Computed values

## gas-phase dissociation AlCl2(NMe2) → AlCl2 + NMe2
ωB97M-V//ωB97X-D3(BJ) results
remark: not checked against measurements
bond dissociation energy at 0 K: 4.05 eV

## cleavage of the GeCl3–NiPr2 bond in gas-phase GeCl3(NiPr2)
r²SCAN-D4//ωB97X-D3(BJ) results
remark: not checked against measurements
bond dissociation energy at 0 K: 2.68 eV

## gas-phase dissociation InMe2(OH) → InMe(OH) + CH3
r²SCAN-D4//ωB97X-D3(BJ) results
remark: not checked against measurements
bond dissociation energy at 0 K: 2.33 eV

## cleavage of the IrH(CO)3–CO bond in gas-phase IrH(CO)4
B2GP-PLYP-D3(BJ)//ωB97X-D3(BJ) results
remark: not checked against measurements
bond dissociation energy at 0 K: 1.25 eV